LiTlS (P3m1)
functional: N12-SX
theoretical minimum direct band gap: 2.706 eV